Calculated properties

Within PBE0-D3(BJ)/SMD//B3LYP-D4, Si nitride Si-N bond cleavage by HF + H₃O⁺ (Si(NH₂)₃-NHSiH₃ cluster, water as solvent) (3 more waters included explicitly, 1 mol dm⁻³ etchant with its components already associated, proceeds associatively) (remark: this method missed its lab check; probably overstates the barrier, as another protonated group would leave first; another path, with a much lower barrier, may be taken instead; ωB97M-V's Si-N barriers are far below those from measured etch rates) is found to have an activation free energy at 25 °C (largest rise from the reactants or any earlier minimum) of 55.8 kJ/mol and a log10 of the pseudo-first-order Eyring rate constant per bond in s⁻¹ at 25 °C and 1 mol/L preassociated etchant of 3.0. the aqueous cleavage of the Si-O bond of SiF2-O in the ring SiF2O(SiH2O)4 (a cluster model of SiO2) by HF2⁻ (3 additional explicit H₂O, etchant at 1 mol L⁻¹, associative reaction path) was studied in r2SCAN-D4/SMD//B3LYP-D4 (remark: this method missed its lab check), where its activation free energy at 25 °C (largest rise from the reactants or any earlier minimum) equals 23.3 kJ/mol and its decadic logarithm of the Eyring–Polanyi rate per bond in s⁻¹ at 25 °C with etchant at 1 mol dm⁻³ equals 8.7. the wet-etch reaction in which liquid water breaks the Si-Si bond of silicon modeled as a Si(SiH₃)₂(OH)-SiH₃ cluster (4 additional explicit water molecules, pure water, associative pathway, not the lowest one found) was studied in r2SCAN-D4/SMD//B3LYP-D4 (remark: this method missed its lab check), where its activation free energy at 25 °C (largest rise from the reactants or any earlier minimum) equals 101.5 kJ/mol. aqueous-phase Si–N bond breaking by HF in silicon nitride modeled by the SiH(OH)₂-NHSiH₃ cluster (3 additional explicit H₂O, etchant at 1 mol L⁻¹, associative reaction path) was studied in ωB97M-V/SMD//B3LYP-D4 (remark: this method missed its lab check; ωB97M-V's Si-N barriers are far below those from measured etch rates), where its activation free energy at 25 °C (largest rise from the reactants or any earlier minimum) equals 47.4 kJ/mol, its decadic logarithm of the Eyring–Polanyi rate per bond in s⁻¹ at 25 °C with etchant at 1 mol dm⁻³ equals 4.5 and its Eyring log(k2/M⁻¹ s⁻¹) per bond at 25 °C and infinite dilution equals 4.5. Within LC-ωPBE-D3(BJ)/SMD//B3LYP-D4, aqueous-phase scission of the gallium–antimony bond in Ga(OH)₂(H₂O)-SbH₂ (a molecular model for GaSb) by HF (3 further explicit waters, etchant at 1 mol/L, a second alternative to the lowest path found, a path on which the metal first binds the new group) (remark: this method missed its lab check; the metal has fewer neighbors than in many solids, so may react far more easily than its film; the metal may hold too few waters; ωB97M-V's barriers on metals are below measured ones) is found to have an activation free energy at 25 °C (largest rise from the reactants or any earlier minimum) of 109.8 kJ/mol. Ga–Sb oxidation by Br₂(aq) in GaSb modeled as the GaCl₂(H₂O)-SbH₂ cluster (reactants plus 3 explicit H2O, etchant conc. 1 M, multistep oxidative route) was studied in ωB97M-V/SMD//B3LYP-D4 (remark: this method missed its lab check; rough, as its top isn't a saddle; B3LYP-D4 and ωB97M-V disagree, so the saddle may be misplaced; the metal has fewer neighbors than in many solids, so may react far more easily than its film; the metal may hold too few waters; ωB97M-V's barriers on metals are below measured ones), where its activation free energy at 25 °C (largest rise from the reactants or any earlier minimum) equals 25.3 kJ/mol and its decadic logarithm of the Eyring–Polanyi rate per bond in s⁻¹ at 25 °C with etchant at 1 mol dm⁻³ equals 8.4. the aqueous-phase reaction of F⁻ with Si(GeH₃)F₂-H (SiGe cluster model) that breaks the Si-H bond (3 additional explicit H₂O, etchant at 1 mol L⁻¹, associative reaction path) was studied in DLPNO-CCSD(T)/CBS//B3LYP-D4 plus ωB97M-V/SMD solvation (remark: this method missed its lab check), where its activation free energy at 25 °C (largest rise from the reactants or any earlier minimum) equals 91.5 kJ/mol and its decadic logarithm of the Eyring–Polanyi rate per bond in s⁻¹ at 25 °C with etchant at 1 mol dm⁻³ equals -3.2. the silicon nitride wet-etch step in which two HF molecules cleave the Si-N bond of the model cluster SiF₃-NHSiH₃ in water (3 more waters included explicitly, 1 mol dm⁻³ etchant with its components already associated, proceeds associatively) was studied in PBE0-D3(BJ)/SMD//B3LYP-D4 (remark: this method missed its lab check; rough, as its top isn't a saddle; ωB97M-V's Si-N barriers are far below those from measured etch rates), where its activation free energy at 25 °C (largest rise from the reactants or any earlier minimum) equals 39.3 kJ/mol and its log10 of the pseudo-first-order Eyring rate constant per bond in s⁻¹ at 25 °C and 1 mol/L preassociated etchant equals 5.9. Within PBE0-D3(BJ)/SMD//B3LYP-D4, Si(SiH₃)₃-Br + OH⁻ (Si-Br cleavage in water, cluster model of halogen-etched Si) (adduct-free direct pathway, 1 M etchant, 3 added explicit waters) (remark: this method missed its lab check; rough, as its top isn't a saddle) is found to have an activation free energy at 25 °C (largest rise from the reactants or any earlier minimum) of 44.8 kJ/mol and a decadic logarithm of the Eyring–Polanyi rate per bond in s⁻¹ at 25 °C with etchant at 1 mol dm⁻³ of 4.9. the aqueous cleavage of the B-N bond of B(OH)2-NHSiH3 (a cluster model of SiBN) by water (helped by H3PO4) (3 further explicit waters, etchant at 1 mol/L, associative path) was studied in ωB97M-V/SMD//B3LYP-D4 (remark: this method missed its lab check), where its activation free energy at 25 °C (largest rise from the reactants or any earlier minimum) equals 60.7 kJ/mol, its decadic logarithm of the Eyring–Polanyi rate per bond in s⁻¹ at 25 °C with etchant at 1 mol dm⁻³ equals 2.2 and its Eyring log(k2/M⁻¹ s⁻¹) per bond at 25 °C and infinite dilution equals 2.2. hydrolytic cleavage of the silicon–oxygen bond of the SiO₂ model compound Si(OSiH₃)₃-OSiH₃ by H₃O⁺ in aqueous acid (3 extra explicit H2O, [etchant] = 1 M, associative alternative to the lowest pathway found) was studied in LC-ωPBE-D3(BJ)/SMD//B3LYP-D4 (remark: this method missed its lab check; probably too high, as the hydronium must stay beside the bond), where its activation free energy at 25 °C (largest rise from the reactants or any earlier minimum) equals 98.5 kJ/mol. the reaction of HF₂⁻(aq) with the low-k SiOCH model cluster Si(OSiH₃)(OH)₂-CH₃ that cleaves the Si–C bond (3 additional explicit H₂O, etchant at 1 mol L⁻¹, associative reaction path) was studied in ωB97M-V/SMD//B3LYP-D4 (remark: this method missed its lab check), where its activation free energy at 25 °C (largest rise from the reactants or any earlier minimum) equals 153.7 kJ/mol, its decadic logarithm of the Eyring–Polanyi rate per bond in s⁻¹ at 25 °C with etchant at 1 mol dm⁻³ equals -14.1 and its Eyring log(k2/M⁻¹ s⁻¹) per bond at 25 °C and infinite dilution equals -14.1. aqueous-phase scission of the silicon–oxygen bond in Si(OSiH₃)₂F-OSiH₃ (a molecular model for SiO₂) by HCl (with 3 additional explicit waters, etchant as a preformed complex at 1 M, direct adduct-free alternative to the lowest pathway located) was studied in ωB97M-V/C-PCM//B3LYP-D4 (remark: this method missed its lab check), where its activation free energy at 25 °C (largest rise from the reactants or any earlier minimum) equals 90.9 kJ/mol. Within PBE0-D3(BJ)/SMD//B3LYP-D4, the aqueous cleavage of the Si-O bond of Si(CH2Cl)(OH)2-OSiH3 (a cluster model of a low-k film or a silane's monolayer) by water (helped by H3PO4) (3 extra explicit H2O, [etchant] = 1 M, associative alternative to the lowest pathway found) (remark: this method missed its lab check) is found to have an activation free energy at 25 °C (largest rise from the reactants or any earlier minimum) of 92.6 kJ/mol. Within LC-ωPBE-D3(BJ)/SMD//B3LYP-D4, the breaking of the Si–C bond in Si(OH)₃-CH₂SiH₃ (model cluster for SiC or SiCO) by aqueous HF (no further explicit waters, etchant at 1 mol/L, a second alternative to the lowest path found, dissociative path) (remark: this method missed its lab check) is found to have an activation free energy at 25 °C (largest rise from the reactants or any earlier minimum) of 160.8 kJ/mol. the aqueous cleavage of the Si-O bond of Si(OH)2-O in the ring Si(OH)2O(SiH2O)2 (a cluster model of strained SiO2) by acid hydrolysis with H3O⁺ (3 additional explicit H₂O, etchant at 1 mol L⁻¹, associative reaction path) was studied in ωB97M-V/C-PCM//B3LYP-D4 (remark: this method missed its lab check; probably too high, as the hydronium must stay beside the bond), where its activation free energy at 25 °C (largest rise from the reactants or any earlier minimum) equals 93.8 kJ/mol and its decadic logarithm of the Eyring–Polanyi rate per bond in s⁻¹ at 25 °C with etchant at 1 mol dm⁻³ equals -3.6. Within LC-ωPBE-D3(BJ)/SMD//B3LYP-D4, Si-N bond breaking in silicon nitride (modeled by the cluster Si(NH₂)₃-NH₂) by an aqueous HF/HOAc etchant (with 3 extra waters treated explicitly, 1 mol L⁻¹ preassembled etchant, via an associative path other than the lowest path identified) (remark: this method missed its lab check; ωB97M-V's Si-N barriers are far below those from measured etch rates) is found to have an activation free energy at 25 °C (largest rise from the reactants or any earlier minimum) of 44.1 kJ/mol. Within PBE0-D3(BJ)/SMD//B3LYP-D4, the oxidative attack of aqueous HO₂⁻ on the Si–Ge bond of the Si(GeH₃)₃–GeH₃ cluster model of SiGe (reactants plus 3 explicit H2O, etchant conc. 1 M, multistep oxidative route) (remark: this method missed its lab check; ωB97M-V's barriers for Ge and SiGe are far above those from measured etch rates) is found to have an activation free energy at 25 °C (largest rise from the reactants or any earlier minimum) of 64.5 kJ/mol and a decadic logarithm of the Eyring–Polanyi rate per bond in s⁻¹ at 25 °C with etchant at 1 mol dm⁻³ of 1.5. the aqueous cleavage of the In-O bond of In(OH)2(H2O)-OSn(OH)3 (a cluster model of an oxide of In, Ga, Zn or Sn, such as IGZO or ITO) by water (neat H₂O, hydrolytic route, 3 added explicit H₂O) was studied in ωB97M-V/SMD//B3LYP-D4 (remark: this method missed its lab check; the metal has fewer neighbors than in many solids, so may react far more easily than its film; the metal may hold too few waters; ωB97M-V's barriers on metals are below measured ones; forms with a further bridge, which can be much lower, were left out), where its activation free energy at 25 °C (largest rise from the reactants or any earlier minimum) equals 36.7 kJ/mol and its per-bond log10 TST rate (rate in s⁻¹) in water alone at T = 25 °C equals 6.4. the aqueous PO(OH)₂-OSi(OH)₃ + H₃PO₄ reaction (P–O cleavage, cluster model of phosphosilicate glass) (adduct-free direct pathway, 1 M etchant, 3 added explicit waters) was studied in r2SCAN-D4/SMD//B3LYP-D4 (remark: this method missed its lab check), where its activation free energy at 25 °C (largest rise from the reactants or any earlier minimum) equals 146.4 kJ/mol and its decadic logarithm of the Eyring–Polanyi rate per bond in s⁻¹ at 25 °C with etchant at 1 mol dm⁻³ equals -12.9. H₂F₃⁻-mediated Si–Ge bond scission in the SiGe model cluster SiH₂(GeH₃)-GeH₃ in water (3 additional explicit H₂O, etchant at 1 mol L⁻¹, associative reaction path) was studied in ωB97M-V/C-PCM//B3LYP-D4 (remark: this method missed its lab check; ωB97M-V's barriers for Ge and SiGe are far above those from measured etch rates), where its activation free energy at 25 °C (largest rise from the reactants or any earlier minimum) equals 93.2 kJ/mol and its decadic logarithm of the Eyring–Polanyi rate per bond in s⁻¹ at 25 °C with etchant at 1 mol dm⁻³ equals -3.5. Within ωB97M-V/C-PCM//B3LYP-D4, the aqueous cleavage of the Si-N bond of Si(NH2)3-NH2 (a cluster model of silicon nitride) by H2SO4 (3 further explicit waters, etchant at 1 mol/L, its parts already together, an alternative to the lowest path found, associative path) (remark: this method missed its lab check; ωB97M-V's Si-N barriers are far below those from measured etch rates) is found to have an activation free energy at 25 °C (largest rise from the reactants or any earlier minimum) of 35.9 kJ/mol. Si–O bond cleavage in Si(OH)₂F-OSi(OH)₃ (SiO₂ cluster model) by HF₂⁻ and NH₄⁺ in aqueous solution (with 3 extra waters treated explicitly, 1 mol L⁻¹ preassembled etchant, via an associative path other than the lowest path identified) was studied in ωB97M-V/C-PCM//B3LYP-D4 (remark: this method missed its lab check), where its activation free energy at 25 °C (largest rise from the reactants or any earlier minimum) equals 51.0 kJ/mol. Within DLPNO-CCSD(T)/CBS//B3LYP-D4 plus ωB97M-V/SMD solvation, hydrolytic cleavage of the silicon–oxygen bond of the SiO₂ model compound Si(OSiH₃)(OH)₂-OSiH₃ by H₃O⁺ in aqueous acid (3 additional explicit H₂O, etchant at 1 mol L⁻¹, associative reaction path) (remark: this method missed its lab check; probably too high, as the hydronium must stay beside the bond) is found to have an activation free energy at 25 °C (largest rise from the reactants or any earlier minimum) of 93.7 kJ/mol and a decadic logarithm of the Eyring–Polanyi rate per bond in s⁻¹ at 25 °C with etchant at 1 mol dm⁻³ of -3.6. Within PBE0-D3(BJ)/SMD//B3LYP-D4, the aqueous Si(NH₂)₃-OSiH₃ + HF + H₃O⁺ reaction (Si–O cleavage, silicon oxynitride cluster model) (with 3 extra waters treated explicitly, 1 mol L⁻¹ preassembled etchant, via an associative path other than the lowest path identified) (remark: this method missed its lab check) is found to have an activation free energy at 25 °C (largest rise from the reactants or any earlier minimum) of 100.7 kJ/mol. HF₂⁻-mediated Si–Ge bond scission in the SiGe model cluster SiH₂(GeH₃)-GeH₃ in water (3 additional explicit H₂O, etchant at 1 mol L⁻¹, associative reaction path) was studied in LC-ωPBE-D3(BJ)/SMD//B3LYP-D4 (remark: this method missed its lab check; rough, as its top isn't a saddle; ωB97M-V's barriers for Ge and SiGe are far above those from measured etch rates), where its activation free energy at 25 °C (largest rise from the reactants or any earlier minimum) equals 101.2 kJ/mol and its decadic logarithm of the Eyring–Polanyi rate per bond in s⁻¹ at 25 °C with etchant at 1 mol dm⁻³ equals -4.9. Within r2SCAN-D4/SMD//B3LYP-D4, the Si(OH)F-Si + HO₂⁻ reaction (aqueous Si-Si oxidation, Si(100) modeled as an edge of the H-terminated Si10 cage) (reactants plus 3 explicit H2O, etchant conc. 1 M, multistep oxidative route) (remark: this method missed its lab check; rough, as its top isn't a saddle) is found to have an activation free energy at 25 °C (largest rise from the reactants or any earlier minimum) of 37.9 kJ/mol and a decadic logarithm of the Eyring–Polanyi rate per bond in s⁻¹ at 25 °C with etchant at 1 mol dm⁻³ of 6.1. Within LC-ωPBE-D3(BJ)/SMD//B3LYP-D4, Si-Si bond cleavage in SiF₃-SiH₃ (a cluster model of silicon) by HF in aqueous solution (3 additional explicit H₂O, etchant at 1 mol L⁻¹, associative reaction path) (remark: this method missed its lab check; a lower path may exist) is found to have an activation free energy at 25 °C (largest rise from the reactants or any earlier minimum) of 121.4 kJ/mol and a decadic logarithm of the Eyring–Polanyi rate per bond in s⁻¹ at 25 °C with etchant at 1 mol dm⁻³ of -8.5. Within LC-ωPBE-D3(BJ)/SMD//B3LYP-D4, Si–O scission in SiO₂ by F⁻(aq) with NH₄⁺(aq) (cluster model: Si(OSiH₃)(OH)₂-OSiH₃) (3 more waters included explicitly, 1 mol dm⁻³ etchant with its components already associated, proceeds associatively) (remark: this method missed its lab check) is found to have an activation free energy at 25 °C (largest rise from the reactants or any earlier minimum) of 71.4 kJ/mol and a log10 of the pseudo-first-order Eyring rate constant per bond in s⁻¹ at 25 °C and 1 mol/L preassociated etchant of 0.3. HCl-induced Ga–O cleavage of Ga(OH)₂(H₂O)–OIn(OH)₂(H₂O) in the aqueous phase (cluster representing an oxide of In, Ga, Zn or Sn, such as IGZO or ITO) (via initial addition of the incoming ligand to the metal, 1 M etchant as a preformed complex, 3 added explicit waters) was studied in ωB97M-V/SMD//B3LYP-D4 (remark: this method missed its lab check; rough, as its top isn't a saddle; the metal has fewer neighbors than in many solids, so may react far more easily than its film; the metal may hold too few waters; ωB97M-V's barriers on metals are below measured ones; forms with a further bridge, which can be much lower, were left out), where its activation free energy at 25 °C (largest rise from the reactants or any earlier minimum) equals 33.4 kJ/mol and its log10 of the pseudo-first-order Eyring rate constant per bond in s⁻¹ at 25 °C and 1 mol/L preassociated etchant equals 6.9. Within r2SCAN-D4/SMD//B3LYP-D4, the aqueous cleavage of the P-O bond of PO(OH)2-OPO(OH)2 (a cluster model of phosphosilicate glass) by water (3 further explicit waters, in pure water, direct path with no adduct) (remark: this method missed its lab check) is found to have an activation free energy at 25 °C (largest rise from the reactants or any earlier minimum) of 102.8 kJ/mol and a per-bond log10 TST rate (rate in s⁻¹) in water alone at T = 25 °C of -5.2. Within ωB97M-V/C-PCM//B3LYP-D4, the oxidation of the Si-Si bond in the silicon cluster model Si(OH)F₂-SiH₃ by H₂O₂ in aqueous solution (reactants plus 3 explicit H2O, etchant conc. 1 M, multistep oxidative route) (remark: this method missed its lab check) is found to have an activation free energy at 25 °C (largest rise from the reactants or any earlier minimum) of 83.2 kJ/mol and a decadic logarithm of the Eyring–Polanyi rate per bond in s⁻¹ at 25 °C with etchant at 1 mol dm⁻³ of -1.8.